{"compound": "MnCr2Se4", "space_group": "Fd-3m", "system": "neutral O interstitial, 28-atom cell", "method": "HSE06", "calculated maximum gap around the Fermi energy [eV]": 1.085, "calculated HOMO-LUMO energy gap ΔE_HL [eV]": 1.085, "total magnetic moment per cell [μ_B]": 44, "max. atomic spin moment m_s [μ_B]": 4.449}
{"compound": "RhNb", "space_group": "Pmma", "system": "point defect Hf_Nb (site 2 of 2), site fraction 1/12", "method": "PBEsol+DMFT", "largest screened d-shell local moment in the paramagnetic phase [μ_B]": 0.159, "instantaneous d-shell moment (maximum over sites) [μ_B]": 1.741}
{"compound": "hexagonal LiO", "space_group": "P6_3/mmc", "system": "point defect Ca_Li (site 1 of 2), site fraction 1/36", "method": "r²SCAN+rVV10", "substitution energy [eV]": 0.46}
{"compound": "In6AgAuNi4", "space_group": "P2/m", "system": "point defect Vac_Ni⁰ (site 2 of 4), periodic cell with 36 atoms", "method": "HISS", "density of states within about 0.4 eV of the Fermi energy [states/eV per atom]": 0.333}
{"compound": "Nb4WC2N3", "space_group": "P3m1", "method": "HSE06", "density of states within about 0.4 eV of the Fermi energy [states/eV per atom]": 0.228}
{"compound": "Cu3La2Ca(110) surface", "space_group": "P4/mmm", "system": "10.0 Å thick film", "method": "HSE06", "calculated energy gap [eV]": 0.00}
{"compound": "AlCuPt2", "space_group": "I4/mmm", "system": "point defect Sn_Al, site fraction 1/8", "method": "mBEEF", "remark": "doubtful: it includes the strain energy of another functional's geometry", "substitution energy [eV]": 1.86}
{"compound": "RbNaCuAs", "space_group": "P21/m", "method": "HSE06", "mean atomic volume [Å³ per atom]": 28.6}
{"compound": "Ru4Si3Ge3", "space_group": "C222", "method": "GLLB-SC", "remark": "doubtful: the gap is so narrow that the bands may be inverted", "average electron effective mass [m0]": 1.31}
{"compound": "VHfO4(010) surface", "space_group": "P2/c", "system": "10.2 Å thick film", "method": "PBEsol+DMFT", "largest screened d-shell local moment in the paramagnetic phase [μ_B]": 0.983, "instantaneous d-shell moment (maximum over sites) [μ_B]": 1.552}
{"compound": "CuNb2O6", "space_group": "P-1", "system": "(100) surface, 10.9 Å film", "method": "r²SCAN", "remark": "not the ground state", "electron affinity χ [eV]": 5.19}
{"compound": "In3P2As", "space_group": "Pmm2", "method": "PET-OMat-S (machine-learned potential)", "bulk modulus K [GPa]": 54}
{"compound": "Sn4Zn4Ca2SrBa", "space_group": "C2/m", "method": "PET-OMat-S (machine-learned potential)", "shear modulus (VRH average) [GPa]": 26.91, "E_Hill [GPa]": 65.08, "largest normal-mode wavenumber at the simulation cell's Brillouin-zone center [cm^-1]": 190.9, "ΔE_mix vs. P-3m1 BaCaZn2Sn2 and P-3m1 SrCaZn2Sn2 [meV/atom]": 4.086, "Voigt-Reuss-Hill Poisson ratio ν_VRH": 0.209, "longitudinal wave velocity of the polycrystalline aggregate [km s⁻¹]": 3.739}
{"compound": "A15 PtMo3", "space_group": "Pm-3n", "system": "point defect W_Mo, site fraction 1/24", "method": "BLYP", "density of states within about 0.4 eV of the Fermi energy [states/eV per atom]": 1.016}
{"compound": "AlCo2Si2", "space_group": "P-3m1", "system": "point defect As_Al, site fraction 1/6", "method": "SOGGA", "density of states within about 0.4 eV of the Fermi energy [states/eV per atom]": 0.275}
{"compound": "Ta3Mo", "space_group": "Fm-3m", "system": "neutral Ta vacancy (next to 8 Ta), 32-atom cell, Ta-rich", "method": "OFR2", "formation energy E_f [eV]": 2.51}
{"compound": "MgPb2SnSe4", "space_group": "P-1", "system": "Cl substituting for Se (next to 1 Mg, 3 Pb and 2 Sn), 1 in 16", "method": "PBEsol", "substitution energy [eV]": -0.10}
{"compound": "Ir2LaGeP(100) surface", "space_group": "P4/nmm", "system": "8.3 Å thick film", "method": "HSE06", "remark": "doubtful: it includes the strain energy of another functional's geometry", "surface energy σ [J m⁻²]": 1.19}
{"compound": "Al3GaB4N8", "space_group": "Cm", "system": "point defect P_N (site 3 of 8), site fraction 1/16", "method": "AK13", "calculated maximum gap around the Fermi energy [eV]": 2.384, "calculated HOMO-LUMO energy gap ΔE_HL [eV]": 2.384}
{"compound": "half-Heusler RhHfAs", "space_group": "F-43m", "method": "r²SCAN", "bulk modulus K [GPa]": 168}
{"compound": "RbBS2(10-10) surface", "space_group": "R-3c", "system": "7.6 Å thick film", "method": "r²SCAN", "ionization energy [eV]": 4.79}
{"compound": "Cd3Ce", "space_group": "I4/mmm", "method": "SCAN+rVV10", "density of states within about 0.4 eV of the Fermi energy [states/eV per atom]": 0.730, "spin polarisation near the Fermi level [%]": 52.71, "max. atomic spin moment m_s [μ_B]": 0.984}
{"compound": "GaZn2Rh4Ti", "space_group": "P4/mmm", "system": "point defect Zn_Ga⁰, 32-atom supercell, elemental reference states", "method": "r²SCAN+SOC", "formation energy E_f [eV]": 0.72}
{"compound": "Co6TiSi6", "space_group": "P-31m", "system": "point defect Sb_Si (site 1 of 3), site fraction 1/18", "method": "TM", "remark": "doubtful", "total magnetic moment per cell [μ_B]": 1.635}
{"compound": "BeZn2Te3", "space_group": "Imm2", "system": "(100) surface, 4.2 Å film", "method": "HSE12", "electron affinity χ [eV]": 2.54}
{"compound": "CdRb2Cl2Br2(100) surface", "space_group": "I4/mmm", "system": "10.4 Å thick film", "method": "PBEsol", "calculated energy gap [eV]": 2.85}
{"compound": "Cu2YO4", "space_group": "I4_1/a", "method": "r²SCAN", "density of states within about 0.4 eV of the Fermi energy [states/eV per atom]": 0.235, "spin polarisation near the Fermi level [%]": 86.74, "max. atomic spin moment m_s [μ_B]": 0.322}
{"compound": "In4Cr2SeS7", "space_group": "Cm", "method": "PET-OMat-S (machine-learned potential)", "shear modulus (VRH average) [GPa]": 18.85, "E_Hill [GPa]": 50.61, "largest normal-mode wavenumber at the simulation cell's Brillouin-zone center [cm^-1]": 297.6, "ΔE_mix vs. Imma CrIn2Se4 and Imma CrIn2S4 [meV/atom]": -0.508, "Voigt-Reuss-Hill Poisson ratio ν_VRH": 0.342, "longitudinal wave velocity of the polycrystalline aggregate [km s⁻¹]": 4.178}
{"compound": "BZrN2Cl", "space_group": "I-4m2", "system": "O substituting for N, 1 in 10", "method": "PBEsol", "remark": "doubtful", "total magnetic moment per cell [μ_B]": 0.230, "max. atomic spin moment m_s [μ_B]": 0.041}
{"compound": "Al2GaInO6", "space_group": "C2/c", "method": "r²SCAN+D3(BJ)-ATM", "average electron effective mass [m0]": 0.35}
{"compound": "GaPd2Sc(10-10) surface", "space_group": "P6_3/mmc", "system": "7.4 Å thick film", "method": "HSE06", "calculated energy gap [eV]": 0.00}
{"compound": "W3Nb2Ta(110) surface", "space_group": "P4/mmm", "system": "9.1 Å thick film", "method": "HSE03", "remark": "doubtful: it includes the strain energy of another functional's geometry", "surface energy σ [J m⁻²]": 3.02}